DFT results

crystal, symmetry, system, theory, remark, result
ZrNb2Pt intermetallic, Ama2, under 3 GPa, r2SCAN-L, -, electronic density of states near the Fermi level (within about 0.2 eV) 0.665 states/eV per atom
Au4AgGa intermetallic, Cmmm, -, HISS, "doubtful: the k-mesh, or the interpolation on it, may be too coarse", electronic density of states near the Fermi level (within about 0.2 eV) 0.220 states/eV per atom
β-MoGe2, -, "(100) biaxial strain, ε = -2.4%", DFT-HSE06, -, electronic density of states near the Fermi level (within about 0.2 eV) 0.054 states/eV per atom
Mg3La3Pt2Ag intermetallic, P-62m, -, DFT (LDA), -, electronic density of states near the Fermi level (within about 0.2 eV) 0.766 states/eV per atom
Ba2IrPtIn4 intermetallic, Amm2, uniaxial [010] strain of +1%, vdW-DF-C09, doubtful, electronic density of states near the Fermi level (within about 0.2 eV) 0.419 states/eV per atom
titanium aluminum silicide Ti2AlSi2, Immm, -, DFT-r2SCAN, -, "electronic density of states near the Fermi level (within about 0.2 eV) 0.478 states/eV per atom; Hill-averaged shear modulus G_H 90.78 GPa; VRH Young's modulus 225.1 GPa; Poisson's ratio (Hill) 0.240; polycrystalline longitudinal sound velocity 8.160 km s⁻¹; speed of sound (shear waves, polycrystal) 4.775 km s⁻¹"
CuRu4Ni3, P2/m, -, DFT (LDA), "doubtful: the average over energy may be far from the value at the Fermi level itself, and can even change the other way", electronic density of states near the Fermi level (within about 0.2 eV) 1.254 states/eV per atom
A15 V3Ge, Pm-3n, +1.5% uniaxial strain along [110], DFT-r2SCAN, -, electronic density of states near the Fermi level (within about 0.2 eV) 1.380 states/eV per atom; strain-induced change in total energy 1.474 meV atom⁻¹; axial stress under uniaxial loading (tensile positive) 2.439 GPa